Simulation summary

compound & symmetry & method & remark & Zr-site bond length averaged over the 6 nearest neighbours [Å] \\
\hline
trigonal ZrBaP2O8 & P-3m1, No. 164 & HSE06 & doubtful: two programs disagree under PBEsol & 2.060 \\
monoclinic PtZr2HfS8 & C2/m, No. 12 & PBEsol & - & 2.551 \\